Calculated properties

Calculations on C on O's site next to F on O's site in HfZrO4 (Pc) (polar orthorhombic phase, Hf and Zr in alternate (001) planes, charge -1, on the O site with 2 Hf at 2.12 to 2.24 Å and 2 Zr at 2.15 to 2.26 Å and the O site with 2 Zr at 2.03 to 2.16 Å and 1 Hf at 2.13 Å) with r2SCAN meta-GGA (remark: such values missed their lab check, which had only other elements) yield a Zr 3d binding energy shift relative to defect-free bulk in the initial-state approximation (single atom 1.8 Å from the defect centre) of -0.98 eV, a Zr 3d binding energy shift relative to defect-free bulk in the initial-state approximation (single atom 2.7 Å from the defect centre) of -0.85 eV and a Zr 3d binding energy shift relative to defect-free bulk in the initial-state approximation (single atom 3.3 Å from the defect centre) of 0.12 eV. With r2SCAN on HSE06 geometries, we obtain for a Si_{Zn}-V_{Zn} pair in wurtzite ZnO (charge +1, spin 1/2, about C1 symmetry, nucleus: Zn with 4 O at 1.94 to 2.00 Å, 2.0 Å from the atom with the most spin, the lower in isotropic coupling's size of 2 such) a ⁶⁷Zn quadrupolar coupling constant CQ of 14.5 MHz and a Voronoi spin population of the atom of 0.010 electrons. Calculations on HF-induced splitting of Si(OH)2F-OSiH3 (SiO2 model cluster) at its Si–O bond under aqueous conditions (no further explicit waters, etchant at 1 mol/L, an alternative to the lowest path found, associative path) with LC-ωPBE-D3(BJ)/SMD//B3LYP-D4 (remark: this method missed its lab check; the vibrations don't confirm a saddle) yield an activation free energy at 25 °C (largest rise from the reactants or any earlier minimum) of 99.0 kJ mol⁻¹. Calculations on the pre-reaction complex of the gas-phase protolysis ScCl3 + (CH3)3CNH2 → Sc((CH3)3CNH)Cl2 + HCl (S = 0) with ωB97X-D3(BJ) yield a r(H–Cl) for the bond made in the reaction of 3.07 Å and a Mayer bond order of the H–Cl bond formed in the reaction of 0.00.